Computed values

crystal	symmetry	method	formation energy from the elements [eV/atom]
Mn2RaN2	No. 139	r2SCAN meta-GGA	-0.58
Cr2Mg2S5	No. 12	r2SCAN+rVV10	-1.30
SnLu2O4	No. 15	r2SCAN+rVV10	-3.08
Th4NiN4	No. 139	r2SCAN meta-GGA	-1.54
WNbGaS5	No. 186	r2SCAN+rVV10	-0.93
Sr5P2O2	No. 139	r2SCAN meta-GGA	-1.94
WCuNO6	No. 2	r2SCAN+rVV10	-1.24
IrScH3	No. 63	r2SCAN meta-GGA	-0.65